First-principles data

Be on Pb's site in galena (PbS) [Fm-3m] was studied in DD-RSH-CAM (remark: this method missed its lab check), where its only stable charge equals 0.00 e.
Within r2SCAN with HSE06 band edges, a rhenium-for-boron substitution in cubic boron monoarsenide [F4̄3m] is found to have an only stable charge of 0.00 e.
Within r2SCAN+rVV10 with HSE06 band edges, Ir on As's site in As2Se3 [C2/m] (on the 4i site with 6 Se neighbours at a mean 2.68 Å) (remark: a further charge may be stable; this method missed its lab check) is found to have an only stable charge of 0.00 e.
Within DD-RSH-CAM, a nickel-for-cadmium substitution in cubic cadmium(II) telluride (remark: this method missed its lab check) is found to have an only stable charge of 0.00 e.
A bismuth-for-antimony substitution in tetragonal Al₂SbAs [P4̄m2] (an ordered alloy) was studied in DD-RSH-CAM (remark: a further charge may be stable), where its only stable charge equals 0.00 e.
A lanthanum-for-aluminum substitution in tetragonal AlInP₂ [P4̄m2] was studied in DD-RSH-CAM, where its only stable charge equals 0.00 e.
Within DD-RSH-CAM, La on Al's site in Al4Sb3As [P-43m] (an ordered alloy) is found to have an only stable charge of 0.00 e.
Within r2SCAN with HSE06 band edges, a gallium-for-indium substitution in cubic Al₃InAs₄ [P4̄3m] (an ordered alloy) is found to have an only stable charge of 0.00 e.
Within r2SCAN with HSE06 band edges, a bismuth-for-arsenic substitution in cubic Al₈SbAs₇ [F4̄3m] (an ordered alloy, on the 4b site with 4 Al neighbours at a mean 2.48 Å) is found to have an only stable charge of 0.00 e.